Compound; Symmetry; Functional; Calculated electronic band gap [eV]
Cd2Al2O5; No. 160; an optimally tuned hybrid with spin-orbit coupling; 2.7